{"compound": "rhombohedral SiGe", "space_group": "R-3m, No. 166", "system": "+1% biaxial strain in the (0001) plane", "method": "SevenNet-l3i5 (machine-learned potential)", "strain energy [meV/atom]": 2.204, "average in-plane stress (tensile positive) [GPa]": 1.589}
{"compound": "cubic GaMn3N", "space_group": "Pm-3m, No. 221", "system": "+1% biaxial strain in the (001) plane", "method": "MACE-MPA-0 (machine-learned potential)", "strain energy [meV/atom]": 1.686, "average in-plane stress (tensile positive) [GPa]": 2.413}
{"compound": "RuSTe", "space_group": "Cm", "system": "+1% biaxial strain in the (001) plane", "method": "SevenNet-l3i5 (machine-learned potential)", "strain energy [meV/atom]": 1.328, "average in-plane stress (tensile positive) [GPa]": 1.049}
{"compound": "cubic SnNiSe", "space_group": "P2_13, No. 198", "system": "-2% biaxial strain in the (111) plane", "method": "PET-MAD-S 1.6 (machine-learned potential)", "strain energy [meV/atom]": 8.691, "average in-plane stress (tensile positive) [GPa]": -3.857}
{"compound": "TaMoIrCo5", "space_group": "Amm2", "system": "+3% biaxial strain in the (001) plane, other dimensions held", "method": "SevenNet-0 (machine-learned potential)", "strain energy [meV/atom]": 31.39, "average in-plane stress (tensile positive) [GPa]": 12.34}
{"compound": "tetragonal Al2Ni9Pd", "space_group": "P4/mmm, No. 123", "system": "-1% biaxial strain in the (001) plane", "method": "EAM (force field)", "strain energy [meV/atom]": 1.058, "average in-plane stress (tensile positive) [GPa]": -1.460}
{"compound": "rhombohedral Mn3NiLi2O8", "space_group": "R-3m, No. 166", "system": "+1% biaxial strain in the (0001) plane, other dimensions held", "method": "r2SCAN", "remark": "not the ground state; doubtful: it includes the strain energy of another functional's geometry", "strain energy [meV/atom]": 7.088}
{"compound": "orthorhombic Sn2GeC", "space_group": "I2_12_12_1, No. 24", "system": "+1.2% biaxial strain in the (001) plane", "method": "PET-OMAD-S (machine-learned potential)", "strain energy [meV/atom]": 1.711, "average in-plane stress (tensile positive) [GPa]": 1.107}
{"compound": "monoclinic V2NbTaN4", "space_group": "Pm, No. 6", "system": "+0.75% uniaxial strain along [100]", "method": "PET-OMat-S (machine-learned potential)", "strain energy [meV/atom]": 0.820, "uniaxial stress σ (positive in tension) [GPa]": 3.713}
{"compound": "beta-Si3N4", "system": "+0.75% biaxial strain in the (0001) plane", "method": "PBE+D3", "strain energy [meV/atom]": 2.003, "average in-plane stress (tensile positive) [GPa]": 4.024}
{"compound": "trigonal Al2InBP4", "space_group": "P3m1, No. 156", "system": "+1.5% uniaxial strain along [0001], other dimensions held", "method": "PBEsol", "strain energy [meV/atom]": 2.826, "uniaxial stress σ (positive in tension) [GPa]": 3.152}
{"compound": "TaN", "space_group": "P-62m", "system": "+3% biaxial strain in the (0001) plane, other dimensions held", "method": "PET-OMAD-S (machine-learned potential)", "strain energy [meV/atom]": 42.23, "average in-plane stress (tensile positive) [GPa]": 19.01}
{"compound": "cubic RuMoWTa", "space_group": "F-43m, No. 216", "system": "+2% biaxial strain in the (001) plane", "method": "MACE-MPA-0 (machine-learned potential)", "strain energy [meV/atom]": 15.45, "average in-plane stress (tensile positive) [GPa]": 7.734}
{"compound": "Be3ZnO3Se", "space_group": "Pm", "system": "+1.5% uniaxial strain along [100], other dimensions held", "method": "PBEsol", "strain energy [meV/atom]": 1.281, "uniaxial stress σ (positive in tension) [GPa]": 2.732}
{"compound": "K2NaAlF6", "space_group": "Fm-3m", "system": "-2% biaxial strain in the (111) plane", "method": "r2SCAN", "strain energy [meV/atom]": 3.621, "average in-plane stress (tensile positive) [GPa]": -2.261}
{"compound": "monoclinic HgZn3Se4", "space_group": "Pm, No. 6", "system": "-1.5% biaxial strain in the (010) plane, other dimensions held", "method": "MACE-MPA-0+D3(BJ) (machine-learned potential)", "strain energy [meV/atom]": 5.056, "average in-plane stress (tensile positive) [GPa]": -2.300}
{"compound": "tetragonal TiZrBa2O6", "space_group": "P4/mmm, No. 123", "system": "+2.4% shear strain between [100] and [001]", "method": "PET-OMat-S (machine-learned potential)", "strain energy [meV/atom]": 2.480, "tangential stress [GPa]": 2.339}
{"compound": "trigonal Mo2SSe3", "space_group": "P3m1, No. 156", "system": "+1.5% biaxial strain in the (0001) plane, other dimensions held", "method": "LDA", "strain energy [meV/atom]": 6.298, "average in-plane stress (tensile positive) [GPa]": 3.641}
{"compound": "greenockite (CdS)", "system": "+2.4% biaxial strain in the (11-20) plane", "method": "CHGNet 0.3.0 (machine-learned potential)", "strain energy [meV/atom]": 4.573, "average in-plane stress (tensile positive) [GPa]": 1.067}
{"compound": "tetragonal Al12MoCrTi2", "space_group": "P4/mmm, No. 123", "system": "+2.25% uniaxial strain along [100]", "method": "MACE-MPA-0 (machine-learned potential)", "strain energy [meV/atom]": 2.233, "uniaxial stress σ (positive in tension) [GPa]": 2.116}
{"compound": "tetragonal PbMg", "space_group": "P4/mmm, No. 123", "system": "+3.6% biaxial strain in the (001) plane", "method": "PBE", "remark": "doubtful", "strain energy [meV/atom]": 4.844}
{"compound": "SnGe", "space_group": "R-3m", "system": "+3% biaxial strain in the (0001) plane, other dimensions held", "method": "MACE-MPA-0 (machine-learned potential)", "strain energy [meV/atom]": 13.79, "average in-plane stress (tensile positive) [GPa]": 2.268}
{"compound": "monoclinic In6Se7", "space_group": "P2_1/m, No. 11", "system": "-2.25% biaxial strain in the (100) plane", "method": "PET-MAD-S 1.6 (machine-learned potential)", "strain energy [meV/atom]": 5.816, "average in-plane stress (tensile positive) [GPa]": -1.623}
{"compound": "orthorhombic V2Ti3N5", "space_group": "Immm, No. 71", "system": "-0.5% uniaxial strain along [100]", "method": "PET-MAD-S 1.6 (machine-learned potential)", "strain energy [meV/atom]": 0.246, "uniaxial stress σ (positive in tension) [GPa]": -1.710}